Calculated properties

monoclinic ordered Hf₀.₅Zr₀.₅O₂ (Pc, #7), Al dopant on a Zr site, polar orthorhombic phase, Hf and Zr in alternate (001) planes, charge +1, spin 1, about C1 symmetry, nucleus: Al with 6 O at 1.90 to 2.03 Å, part of the defect, 1.95 Å from the atom with the most spin; r2SCAN on HSE06 geometries (remark: a lower, rearranged state exists); ²⁷Al nuclear quadrupole coupling constant (NQCC): 5.89 MHz; spin density integrated over the atom's Voronoi cell: -0.015 electrons
amorphous In2O3, In atom (bonded to 6 O; 3.56 Å from the defect) at an O vacancy holding two H (charge +2; as one H on metal and a hydroxyl; the missing O was bonded to 4 In; nearest metals In at 1.9 Å, In at 2.2 Å, In at 2.3 Å, In at 2.5 Å and In at 3.7 Å); r²SCAN (remark: such values missed their lab check, which had only other elements; a learned potential made the glass); ¹¹⁵In quadrupole coupling C_Q (eQV_zz/h): 141 MHz; asymmetry parameter of the nuclear quadrupole interaction: 0.38
N₂H₄ over W(110) half covered by a (2×1) O adlayer in threefold hollows, adsorbed without dissociation, 0.88/nm²; vdW-DF2; shortest N(adsorbate)-W(surface) bond length: 2.39 Å
complex of one oxygen vacancy and 2 fluorine atoms near the a-HfO₂/a-In₃GaZn₂O₈ interface, within non-crystalline In₃GaZn₂O₈, 2.9 Å from interface no. 1; HSE (remark: one site in one model; includes a wider rearrangement of the stack; a lower structure may be missing; not checked against measurements); binding energy (positive if bound) relative to 2 separate atoms of interstitial F 5.4 Å into the amorphous In₃GaZn₂O₈, Fermi level at the VBM of amorphous In₃GaZn₂O₈: -2.40 eV; dissociation energy into 2 separate interstitial F atoms 5.4 Å into amorphous In₃GaZn₂O₈ (positive if bound), Fermi level at midgap in amorphous In₃GaZn₂O₈: 2.13 eV; E_B (bound if positive) relative to 2 separate interstitial F atoms at 5.4 Å in a-In₃GaZn₂O₈, for E_F = E_CBM(a-In₃GaZn₂O₈): 3.18 eV
free pair of neutral germanium and tantalum atoms, energy: CM frame, scattering: classical, potential: repulsive part, state: lowest found; scalar-relativistic r2SCAN (remark: not checked against measurements); transport cross section at 100 eV: 4.54 Å²; transport cross section at 300 eV: 2.92 Å²; transport cross section at 1000 eV: 1.66 Å²; transport cross section at 3000 eV: 0.933 Å²
α-germanium, substitutional Pt atom, zero net charge; GGA-PBEsol (remark: rough, as its electronic state depends on the k-points; the host's gap nearly or wholly closes in this functional; rough, as an atom is too loosely held to be harmonic; the force constants are rough); on-site force constant of Pt along the softest direction: 12.2 eV/Å²; middle eigenvalue of the on-site force-constant matrix of Pt: 12.2 eV/Å²; on-site force constant of Pt along the stiffest direction: 16.8 eV/Å²
a-HfO₂ slab with 6.7 surface OH per nm², bis(ethylcyclopentadienyl)ruthenium adsorbed on a full inhibitor layer of aniline (bound by aniline + OH* → C6H6N* + H2O; 4.2 per nm²), lateral cell area 1.19 nm², under 10 Pa of gas; transition-state theory on rev-vdW-DF2//r2SCAN+rVV10 (remark: not checked against measurements; one patch of a glass that a learned potential made; with estimated vibrations); lg θ_eq for molecular adsorption at 250 °C, with no reactions considered: -8.6
ligand redistribution IrF₆(g) + BCl₃(g) → IrClF₅(g) + BCl₂F(g); PW6B95-D3(BJ)//ωB97X-D3(BJ) (remark: not checked against measurements; strong spin-orbit coupling is left out); transition-state enthalpy at 298 K (relative to the separated reactants, quartet path, step 1 of 2): 43.6 kJ/mol
protolytic elimination of HBr from MoO₂Br₂ + HI to form MoO₂BrI in the gas phase; PW6B95-D3(BJ)//ωB97X-D3(BJ) (remark: the same calculation in ωB97M-V missed its lab check on activation energies); H(TS) − H(separated reactants) at 298 K on the singlet (S = 0) surface: 50.5 kJ/mol
a-Al₂O₃ slab with 7.2 surface OH per nm², MoO2Cl2 adsorbed on a full inhibitor layer of chlorotrimethylsilane (bound by SiMe3Cl + H* → SiC3H9* + HCl; 2.7 per nm²), less one molecule per cell,, lateral cell area 1.11 nm², under 10 Pa of gas; transition-state theory on rev-vdW-DF2//r2SCAN+rVV10 (remark: not checked against measurements; one patch of a glass that a learned potential made; the slab has a lower form; with estimated vibrations); lg θ_eq for molecular adsorption at 400 °C, with no reactions considered: -6.9
CH₃CHC(O)CHCHCHC* dissociation to CH₂CHC(O)CHCHCHC* + H* at the (111) surface of rhodium; RPBE//rev-vdW-DF2 (remark: not checked against measurements); reaction energy at infinite separation of the adsorbed species: 0.07 eV
clean β-Ga₂O₃(010), reaction Ga(hfac)* + Hhfac(g) → Ga(hfac)2* + H* (on O) at a top Ga atom (originally bonded to 3 O), surface area of 1.37 nm² per cell; HSE06-D3(BJ)//r2SCAN+rVV10 (remark: not checked against measurements; a state may be metastable; crowded by its periodic images; the surface is metastable, as it has a lower form); reaction energy of the ligand's uptake: -2.50 eV
B out-diffusion at the Ru(0001) surface, boron at 1.7 atoms/nm², resurfacing from the most favorable site at most 2.15 Å deep to the most favorable surface site; rev-vdW-DF2 + harmonic transition-state theory (remark: not checked against measurements); log₁₀(k/s⁻¹) at 200 °C: 1.0; log₁₀(k/s⁻¹) at 300 °C: 3.1; log₁₀(k/s⁻¹) at 400 °C: 4.5
the reaction SiH2Cl* → SiH2* + Cl* on Si-terminated TiSi(210) (axes b < c < a); r2SCAN+rVV10//rev-vdW-DF2 (remark: not checked against measurements); reaction energy at infinite separation of the adsorbed species: -0.16 eV
H adsorbed on clean Ir(111), coverage 5.2 nm⁻², removal of one surface atom as IrH(g), surface area of 0.76 nm² per cell; r2SCAN+rVV10 (remark: not checked against measurements; an upper bound); lowest removal energy found among the sites, with any ligands supplied by the surface: 8.82 eV
Si–C bond cleavage in the SiC or SiCO cluster model Si(OH)₃-CH₂SiH₃ by OH⁻ in aqueous solution, 2 extra explicit H2O, [etchant] = 1 M, associative pathway; PBE0-D3(BJ)/SMD//B3LYP-D4 (remark: this method missed its lab check); Gibbs free energy of association of the separated reactants into the reactant complex at 25 °C: -19.4 kJ/mol; first transition-state free energy referenced to the reactants at infinite separation (silicon–oxygen bond formation, 25 °C): 42.4 kJ/mol; ΔG_IM relative to the sum of the isolated reactants (adduct intermediate, T = 25 °C): 25.6 kJ/mol; ΔG of TS2 vs. separated reactants (Si–C cleavage + H transfer, 25 °C): 82.2 kJ/mol; product-complex free energy at 25 °C, referenced to the free reactants: -85.4 kJ/mol